Crystal & Symmetry & Case & Functional & Remark & ω_max(Γ) [1/cm] \\
\hline
Ba2AgSb & Fm-3m & -0.5% (110) biaxial strain & PBE+D3(BJ) & without LO-TO splitting & 100 \\